DFT results

r²SCAN+D3(BJ) run on GeS2 in P42/nmc, +3% uniaxial strain along [001] finished: total energy per atom referenced to zero strain = 1.424 meV/atom, uniaxial normal stress (compression negative) = 0.646 GPa
DFT-r2SCAN run on HfTa₂Ge₂ in P4/mbm, tetragonal, under uniaxial strain of -1% in the [110] direction finished: mean atomic volume = 17.0 Å³/atom
DFT-r2SCAN run on TiPd in P4/nmm, tetragonal, constrained to the TiAg lattice finished: compression modulus = 68 GPa
DFT-PBEsol run on Fe₄Co₂PdNi in P4mm, tetragonal, 6 GPa finished: volume change = -2.653 %
DFT-r2SCAN run on V₆NiGa in Pm3̄, cubic finished: density ρ = 6.937 g/cm3, average nearest-neighbor distance ⟨dNN⟩ = 2.374 Å, length of lattice vector a = 4.701 Å, mean V-site bond distance (CN = 14) = 2.732 Å
DFT-HSE06 run on Si3Se4 in C2/m (remark: doubtful: it includes the strain energy of another functional's geometry) finished: ΔEf = -0.03 eV/atom
DFT-PBEsol run on V₃Nb₂Al in P4/mmm, tetragonal finished: elastic stiffness constant C33 = 279.2 GPa, elastic stiffness constant C44 = 31.09 GPa, νH = 0.366, speed of sound (longitudinal, polycrystalline) = 5.917 km/s, polycrystalline transverse sound velocity = 2.720 km/s, θD^el = 370.6 K
WC run on bcc Li finished: elastic stiffness constant C44 = 10.89 GPa, νH = 0.355; vs expt.: C44 8.78 GPa (bcc, single crystal, 298 K), Poisson's ratio 0.3734 (cubic, 298 K)
AM05 run on ordered Nb₀.₈Ta₀.₂C in I4/m, tetragonal, constrained to the Hf₄TaC₅ lattice finished: DOS within ~0.2 eV of EF = 0.402 states/eV per atom
SevenNet-l3i5 (machine-learned potential) run on Sr₄PbSe₅ in I4/mmm, tetragonal finished: mean atomic volume = 31.1 Å³/atom
DFT-HSE06 run on Y₃Cu₃SeS₅ in P31m, trigonal finished: me* = 0.83 m_0
PET-MAD-S 1.6 (machine-learned potential) run on Ge₄SiC₃ in R3m, rhombohedral finished: mean atomic volume = 15.0 Å³/atom
DFT-r2SCAN run on Cu8FeCo in Cmmm finished: calculated band gap Eg = 0.00 eV
DFT-HSE06 run on AuGaSe₂ in R3̄m, rhombohedral finished: me* = 0.11 m_0
MACE-MPA-0 (machine-learned potential) run on Fe4Cu3Pt2 in Imm2 finished: lowest optical-branch frequency at the BZ center (negative for an imaginary mode) = 89.19 1/cm
DFT-PBEsol run on NiMn₂TiO₆ in R3, rhombohedral finished: ΔEf = -1.91 eV/atom